First-principles data

bct elemental tin (#139), neutral vacancy (VSn), supercell size: 32 atoms, reference: pure elements
functional: GFN1-xTB (tight binding)
defect formation energy: 2.20 eV
measured: Sn (β, I41/amd): vacancy formation energy = 0.51 eV

SiSn (#186), (11-20) surface plane, 8.5 Å thick hydrogen-passivated film
functional: DFT-r2SCAN
slab thickness between the outermost non-H nuclei: 6.300 Å
minimum interatomic distance excluding H atoms: 2.585 Å

Zn4MgSSe4 (#160), Bi-on-Zn substitution (BiZn) (site 2 of 4), 1/12 substitution
functional: DFT-PBE
calculated largest energy gap near the Fermi level: 1.329 eV
calculated electronic gap between occupied and empty levels: 0.140 eV

lanthanum aluminium oxide (#63), Ge-on-Al substitution (GeAl) (site 2 of 2), 1/6 substitution
functional: DFT-r2SCAN
net spin magnetisation per cell: 0.999 μ_B
maximum atom-resolved spin moment: 0.275 μ_B

bismuth tantalum niobium oxide Bi2TaNbO8 (#6)
functional: DFT (LDA)
remark: doubtful: it includes the strain energy of another functional's geometry
formation enthalpy: -2.45 eV/atom

Al6As4SbP (#21)
functional: DFT-r2SCAN
mass per unit volume: 3.626 g/cm³
avg. NN distance rNN: 2.447 Å
lattice parameter a: 5.729 Å
cell length b: 17.14 Å
c-axis lattice parameter: 5.728 Å
average distance from Sb to its 4 nearest neighbors: 2.612 Å

LaYNb2O8 (P2)
functional: DFT-PBE
mh* (harmonic average over directions): 1.905 m_0

cesium potassium palladium bromide CsKPdBr4 (#47)
functional: DFT-PBE
average distance from Cs to its 8 nearest neighbors: 3.728 Å

BiSnSbSe4 (#160), neutral Se on the Sb site (SeSb), supercell size: 28 atoms, reference: pure elements
functional: rev-vdW-DF2
defect formation energy: 1.31 eV

GaTa2C MAX phase, (11-20) surface plane, t_film = 6.2 Å
functional: DFT-PBEsol
N(E) within ~0.2 eV of EF: 0.569 states/eV per atom

NbPS (#71), (0 0 1) surface plane, t_film = 6.0 Å
functional: DFT-PBE
surface energy per unit area: 1.31 J m⁻²

Ga3P2Sb (P3m1), neutral P vacancy (site 2 of 2), 24-atom cell
functional: DFT-PBEsol
average outward displacement of the defect's nearest neighbors: -0.228 Å
maximum host-atom displacement: 0.526 Å

LuN (I4/mmm), Hf substituting for Lu, under -0.8% of biaxial strain in the (001) plane, 12.5% Hf
functional: WC
N(E) within ~0.4 eV of EF: 0.089 states/eV per atom

WCu (P4/mmm), (110) surface, 7.5 Å film
functional: DFT-PBE
N(E) within ~0.2 eV of EF: 0.786 states/eV per atom

hcp Re (P63/mmc), (0001) surface, 11.1 Å film
functional: DFT-PBEsol
surface energy per unit area: 3.09 J m⁻²

Sn2Cu12SiGe (#42)
functional: AM05
average volume per atom: 12.8 Å³/atom

zinc blende hafnium(IV) carbide (#216)
functional: DFT-PBEsol
remark: doubtful
formation enthalpy: -0.29 eV/atom
measured: HfC (NaCl type, Fm-3m): formation enthalpy = -1.13 eV/atom

La2AlGaO6 (C2/m)
functional: DFT-PBE
average volume per atom: 11.7 Å³/atom

β-Ge3N4 (P63/m)
functional: DFT-PBEsol
average volume per atom: 12.4 Å³/atom

MoAs (P63/mmc), P substituting for As, 25% P
functional: DFT-PBEsol
lattice parameter a: 3.276 Å
c-axis lattice parameter: 13.26 Å
mean distance between the dopant and its 6 nearest neighbours: 2.443 Å
change in cell volume per atom: -2.844 %

indium gallium antimonide InGaSb2 (#8), (0 1 0) surface plane, t_film = 5.7 Å
functional: DFT-PBEsol
surface energy per unit area: 0.28 J m⁻²

indium gallium aluminum antimonide InGaAl2Sb4 (#8), (0 1 0) surface plane, t_film = 6.6 Å
functional: DFT (LDA)
ionization energy: 4.97 eV

CuPt-ordered Ga2PAs (#160), (11-20) surface plane, t_film = 7.8 Å
functional: DFT-PBE
ionization energy: 5.16 eV

Ta5NbN6 (Cm), neutral Ta vacancy (site 3 of 4), 24-atom cell
functional: DFT-r2SCAN
remark: doubtful
N(E) within ~0.4 eV of EF: 0.233 states/eV per atom

Ge5Si (#8), neutral Si-site vacancy (VSi), supercell size: 30 atoms
functional: DFT-PBE
average outward displacement of the defect's nearest neighbors: -0.281 Å
maximum host-atom displacement: 0.311 Å

magnesium ruthenium nitride MgRuN2 (#160)
functional: SevenNet-l3i5 (machine-learned potential)
K0: 141 GPa

hexagonal close-packed zinc metal, (0001) surface plane, t_film = 12.4 Å
functional: MS2
surface energy per unit area: 0.55 J m⁻²
measured: surface energy = 0.4 J/m² (single crystal, (0001) face, 298 K, approximate value, cleavage)

Al2PAs (#160), N-on-P substitution (NP), 1/7 substitution
functional: PBE+D3(BJ)
remark: doubtful: it includes the strain energy of another functional's geometry
ΔE_sub: -0.14 eV

2H-stannic sulfide (#164), two-dimensional structure, 2-layer slab
functional: PBE+D3(BJ)
avg. NN distance rNN: 2.583 Å
thickness between the outermost atoms: 8.794 Å
average layer spacing d_avg: 5.830 Å

magnesium nickel chromium oxide MgNiCr2O8 (#12)
functional: PBE+U
mh* (harmonic average over directions): 1.606 m_0
maximum atom-resolved spin moment: 1.671 μ_B

WMoTe2Se2, sheet
functional: DFT-PBE
electron affinity (EA): 3.53 eV

TiZr2N3 (P-3m1), neutral B interstitial, 24-atom cell, from the pure elements
functional: DFT-PBE
defect formation energy: 4.16 eV